Q: What does DD-PBE0 on HSE06 geometries give for Pd(Al) in wurtzite AlN (charge 0, spin 3/2, about C3v symmetry, nucleus: Al with 4 N at 1.87 to 1.90 Å, 3.11 Å from the atom with the most spin, mean of 3 alike)?
A: The ²⁷Al nuclear quadrupole coupling constant (NQCC) is 2.47 MHz and the Voronoi spin population of the atom is 0.006 electrons.